Calculated properties

MS-PBEl run on (110) IrRu surface in I4_1/amd, 9.4 Å film finished: near-Fermi-level density of states (DOS, window half-width ≈ 0.2 eV) = 1.261 states/eV per atom
rMS-RPBEl run on Hf3P in Cmcm, neutral interstitial H, 24-atom cell finished: near-Fermi-level density of states (DOS, window half-width ≈ 0.4 eV) = 0.612 states/eV per atom
PET-OMat-S (machine-learned potential) run on AgAu3Sn in Cm finished: θ_D from elastic constants = 124.1 K
r2SCAN run on Ti2PdNiSi4 in Pm finished: cell parameter a = 5.020 Å, lattice constant b = 3.829 Å, unit-cell edge length c = 5.673 Å
r2SCAN run on SnAuAg2 in P4/mmm, neutral Sn vacancy, 32-atom cell finished: mean radial displacement of the defect's first coordination shell (positive outward) = -0.065 Å, maximum atomic displacement in the host lattice = 0.067 Å
r2SCAN run on Nb8Ta in I4/mmm finished: cell parameter a = 9.914 Å, unit-cell edge length c = 3.299 Å
rVV10 run on Nb4MoS10 in R3m, neutral Nb vacancy (site 3 of 4), 45-atom cell finished: near-Fermi-level density of states (DOS, window half-width ≈ 0.4 eV) = 0.503 states/eV per atom
HSE06 run on Au2VNb2 in I4/mmm, neutral antisite Nb on the vanadium sublattice, 25-atom cell, from the pure elements (remark: doubtful: it includes the strain energy of another functional's geometry) finished: defect formation enthalpy ΔH_f = -0.06 eV
r2SCAN run on tau-AlMn, substitutional Zr on the Al site, 1 in 16 finished: substitution energy E_sub = 0.94 eV
BEEF-vdW run on Pd3S in Cmcm, substitutional Bi on the Pd site (9-fold site), 1 in 24 finished: near-Fermi-level density of states (DOS, window half-width ≈ 0.4 eV) = 0.549 states/eV per atom
LDA run on NiCu3PdSc in R3m finished: near-Fermi-level density of states (DOS, window half-width ≈ 0.4 eV) = 0.470 states/eV per atom
HSEsol run on (11-20) BiLuO2 surface in R-3m, 6.8 Å film finished: calculated E_g (direct) = 0.483 eV
PET-OMat-S (machine-learned potential) run on Rh6Zn5B in Immm finished: lowest zone-center optical phonon frequency (negative if imaginary) = -104.5 cm-1
OFR2 run on Co2Si-type SnPd2, substitutional Pb on the Sn site, 1 in 8 finished: near-Fermi-level density of states (DOS, window half-width ≈ 0.4 eV) = 0.366 states/eV per atom
vdW-DF-cx run on Heusler GaNi2Nb finished: near-Fermi-level density of states (DOS, window half-width ≈ 0.2 eV) = 0.629 states/eV per atom, avg. Fermi velocity v_F = 3.205 10⁵ m/s
LDA run on (100) CrMoW surface in P4/nmm, 6.1 Å film (remark: doubtful: it includes the strain energy of another functional's geometry) finished: γ_surf = 3.73 J m⁻²
r2SCAN run on CaPd4Ge2 in P42/mnm, (001) surface, 7.7 Å film finished: γ_surf = 1.37 J m⁻²
PBEsol run on W2B2C in Imm2 (remark: doubtful: the cell and its end members may not have kept one structure) finished: energy of mixing ΔE_mix (reference states: W2B3 and W2C3, both in space group Imm2) = 208.8 meV atom⁻¹
r2SCAN run on Ti12C3ON2 in Cmm2 finished: near-Fermi-level density of states (DOS, window half-width ≈ 0.4 eV) = 0.506 states/eV per atom, G_VRH = 125.3 GPa, isotropic Young's modulus in the Voigt–Reuss–Hill (VRH) scheme = 311.5 GPa, Voigt-Reuss-Hill Poisson ratio ν_VRH = 0.243, longitudinal sound velocity v_l (polycrystalline) = 8.800 km s⁻¹, v_t (polycrystal) = 5.125 km s⁻¹
PBEsol run on (101) K3OBr surface in P4/mbm, 10.6 Å film finished: γ_surf = 0.31 J m⁻²
PBEsol run on PdNiCo6Fe6 in Amm2 finished: formation energy = 0.04 eV atom⁻¹
HSEsol run on HfTi7N8 in C2/m, Mo substituting for Ti (site 4 of 4), 1 in 21 (remark: doubtful: the cells may differ in a second way, such as a distortion that only some of them made, so their differences needn't come from the stated change) finished: near-Fermi-level density of states (DOS, window half-width ≈ 0.4 eV) = 0.288 states/eV per atom
r²SCAN+D3(BJ) run on OsO2Cl2 in I4/mmm, two-dimensional structure, 3 layers (remark: doubtful) finished: net magnetic moment μ = 0.23 Bohr magnetons per atom
r2SCAN run on Ta2O5 in Pmmn, substitutional Zr on the Ta site, 12.5% Zr (remark: doubtful: the moment doesn't fit the electron count, so bands are partly filled on this k-mesh) finished: calculated largest eigenvalue gap in the neighborhood of the Fermi level = 2.625 eV, calculated E_LUMO − E_HOMO = 0.000 eV; vs observed: undoped Ta2O5 (phase not stated): band gap = 4.2 eV (300 K)